r2SCAN+U predicts that Mo₂ZnO₄ in F4̄3m (no spin) has a mass density of 6.82 g/cm^3.

r2SCAN meta-GGA gives Y5Si3N9 in Cmce a mass density of 5.06 g/cm^3, an energy relative to the most stable decomposition products of 75 meV per atom and a cohesive energy (E_coh) of 6.20 eV/atom.

r2SCAN+rVV10 predicts that ScB in Cmcm has a mass density of 3.47 g/cm^3, a cohesive energy (E_coh) of 5.85 eV/atom and a DOS at the Fermi level of 0.501 per eV per atom.

r2SCAN meta-GGA predicts that Ru₃MoY₂ in R3̄m has a mass density of 8.78 g/cm^3, an energy relative to the most stable decomposition products of -23 meV per atom, a cohesive energy (E_coh) of 5.75 eV/atom and a DOS at the Fermi level of 0.66 per eV per atom.

r2SCAN meta-GGA predicts that ScTiN2 in C2/m has a mass density of 4.86 g/cm^3, an energy relative to the most stable decomposition products of 14 meV per atom, a cohesive energy (E_coh) of 6.62 eV/atom and a DOS at the Fermi level of 0.27 per eV per atom.

DFT (PBEsol) predicts that Sc₂Ca₁₀N₇ in P3̄m1 has a mass density of 2.58 g/cm^3, an energy relative to the most stable decomposition products of 61 meV per atom and a DOS at the Fermi level of 0.21 per eV per atom.

r2SCAN+rVV10 predicts that In₅CuSe₈ in P4̄2m has a mass density of 5.48 g/cm^3, an energy relative to the most stable decomposition products of 1 meV per atom and a cohesive energy (E_coh) of 3.42 eV/atom.

r2SCAN+rVV10 predicts that MgHfB₂O₆ in R3̄ has a mass density of 5.48 g/cm^3, an energy relative to the most stable decomposition products of 6 meV per atom and a cohesive energy (E_coh) of 6.93 eV/atom.

r2SCAN+rVV10 predicts that MgHgSn2P4 in I-42m has a mass density of 4.90 g/cm^3, an energy relative to the most stable decomposition products of 62 meV per atom and a cohesive energy (E_coh) of 3.15 eV/atom.

r2SCAN meta-GGA predicts that Zr4Nb4Ni in Cmcm has a mass density of 7.64 g/cm^3, an energy relative to the most stable decomposition products of 81 meV per atom, a cohesive energy (E_coh) of 5.92 eV/atom and a DOS at the Fermi level of 1.18 per eV per atom.

In experiments on MoTe2 (P63/mmc), the density is 7.7 g/cm³. r2SCAN+D4 predicts that MoTe2 in C2/m has a mass density of 7.35 g/cm^3, an energy relative to the most stable decomposition products of 17 meV per atom and a DOS at the Fermi level of 0.22 per eV per atom.

In experiments on AlCuO2 (rhombohedral, R-3m), the density is 5.104 g/cm³ (X-ray). r2SCAN meta-GGA gives AlCuO₂ in I4̄2d a mass density of 4.65 g/cm^3, an energy relative to the most stable decomposition products of 200 meV per atom and a DOS at the Fermi level of 0.04 per eV per atom.

r2SCAN+rVV10 gives TiTe₅ in Cmcm a mass density of 5.94 g/cm^3, an energy relative to the most stable decomposition products of 5 meV per atom, a cohesive energy (E_coh) of 3.32 eV/atom and a DOS at the Fermi level of 0.11 per eV per atom.

r2SCAN+rVV10 predicts that Ga₂Hf₉MgSb₄ in I4̄2m has a mass density of 11.56 g/cm^3, an energy relative to the most stable decomposition products of 44 meV per atom, a cohesive energy (E_coh) of 5.55 eV/atom and a DOS at the Fermi level of 0.49 per eV per atom.

In experiments on TiNiNa2O4 (NaFeO2 type, R-3m), the density is 4.29 g/cm³ (X-ray density). r2SCAN+U predicts that TiNiNa₂O₄ in C2/c has a mass density of 4.31 g/cm^3 and an energy relative to the most stable decomposition products of -7 meV per atom.

r2SCAN meta-GGA predicts that SnLi₂Se₂Cl₂ in R3̄m has a mass density of 3.32 g/cm^3, an energy relative to the most stable decomposition products of 79 meV per atom and a cohesive energy (E_coh) of 3.30 eV/atom.